| compound | symmetry | theory | result |
|---|---|---|---|
| Ag2 Mg1 O1 Se3 Si1 | Cm | HSE06 | V/N 21.9 A^3/atom |
| LaPb | Pm-3m | PBEsol | computed band-gap energy 0.00 eV |
| In1 P1 S2 Se2 | P1 | r²SCAN | lowest q = 0 optical phonon frequency ν_opt (minus sign if imaginary) 62.47 cm⁻¹; mean electronic dielectric constant ε_∞ 5.707; mean long-wavelength refractive index 2.389 |
| Nb2Sn3S10 | C2/m | HISS | computed min. direct gap 0.681 eV |
| Hf1 Mo1 Si4 Zr2 | Pmmm | r²SCAN | V/N 16.9 A^3/atom |
| TaRu2Al6 | Fmmm | rVV10 | density of states N(E) averaged over approximately E_F ± 0.2 eV 0.842 states/eV per atom |
| CaZnGe | P63/mmc | WC | ΔH_f -0.56 eV per atom |
| Hf3 Pd1 Pt1 Zr3 | R3 | HSE12s+SOC | computed band-gap energy 0.00 eV |